DFT results

Compound; Symmetry; Case; Method; Calculated Eg [eV]; experimental value
tetragonal Ta2AcCsO7; P4/mmm, tetragonal; -; DD-r2SCANH with spin-orbit coupling; 5.04; -
chalcopyrite In0.5Ga0.5Sb; -; start: HSE06; GW (G0W0 from HSE06); 0.51; In0.5Ga0.5Sb (alloy, F-43m): band gap = 0.34 eV